First-principles data

Compound, Case, Functional, Remark, Thermodynamic transition level ε(+4/+2) relative to the valence band maximum of amorphous ZrO2 [eV]
an O vacancy with added 2 H near the interface of amorphous ZrO2 on amorphous Al2O3, 0.1 Å into the amorphous Al2O3 from interface 1, TASK, one site in one model; the passivant doesn't stay bonded at the defect; includes a wider rearrangement of the stack; the same calculation in HSE06 missed its lab check, 2.41